r²SCAN gives tetragonal Ag1 Bi1 O1 Se1 (101) (space group #129) (7.3 Å slab) an IP of 5.0 eV.
vdW-DF2 gives monoclinic O2 Sn1 Zn1 (010) (space group #6) (11.9 Å slab) an IP of 4.8 eV.
HSE06 predicts that monoclinic O3 Re1 Sr1 (110) (space group #12) (15.6 Å slab) has an IP of 4.1 eV.
PBEsol gives the (11-20) surface of MgCuAs (space group P3m1) (4.1 Å film) an IP of 4.7 eV.
PBEsol predicts that rhombohedral Cd2 Hg1 O3 (10-10) (space group #166) (5.9 Å slab) has an IP of 5.1 eV.
MS-PBEl predicts that cubic Ca1 Si1 Sr1 (110) (space group #216) (7.8 Å slab) has an IP of 3.1 eV.
HISS+SOC gives the (001) surface of BaMgO2 (space group Pnma) (6.0 Å film) an IP of 6.2 eV.
HSE06 gives monoclinic Cd1 Hg2 S3 (010) (space group #9) (6.2 Å slab) an IP of 6.1 eV.
TASK gives a nanosheet of monoclinic Bi2 S3 Sb2 Te3 (space group #10) (1 monolayer) an IP of 5.1 eV.
HSE06 gives monoclinic Bi1 Cu1 O3 (001) (space group #14) (8.4 Å slab) an IP of 6.4 eV.
HISS gives a nanosheet of orthorhombic Br2 O1 V1 (space group #71) (N = 3 layers) (remark: doubtful: this k-mesh is coarse for a metal) an IP of 7.7 eV.
HSE06 predicts that monoclinic Bi1 K1 O2 (100) (space group #15) (9.6 Å slab) has an IP of 5.9 eV.